{"formula": "amorphous ternary oxide containing gallium and zinc in a mole ratio of 1 to 2", "case": "O atom (bonded to 1 Ga and 2 Zn; 3.84 Å from the defect) at interstitial H (charge -1; as H on metal; nearest metals Ga at 1.6 Å, Zn at 2.9 Å, Zn at 3.1 Å, Ga at 3.2 Å and Zn at 3.4 Å)", "xc": "DFT (r2SCAN)", "remark": "not checked against measurements; a learned potential made the glass; usually not the lowest form at this charge; without the cell's charged background, about 0.2 eV higher per unit of positive charge; with the core hole its sign may differ", "initial-state oxygen 1s core-electron binding energy minus its mean value in the film without defects [eV]": -0.56, "initial-state O 1s core-level shift (CLS) from the same atom's binding energy in the pristine structure [eV]": -0.07}